First-principles data

r2SCAN+D4 run on Al₆AsSb₅ in Cm, monoclinic, P-for-Sb substitution (site 4 of 5), 1 in every 30 substituted finished: ΔE_sub = -0.7 eV
r2SCAN run on (101̄0) Ag₃Ba₂In₆ surface in P6̄2m, hexagonal, slab thickness = 7.4 Å finished: γ_surf = 0.7 J/m^2
PBEsol run on (100) Co₃Si surface in Cmcm, orthorhombic, slab thickness = 9.3 Å finished: magnetization M = 0.8 Bohr magnetons per atom
HSE06 run on BiMnS₂ in C2/m, monoclinic finished: magnetization M = 1.0 Bohr magnetons per atom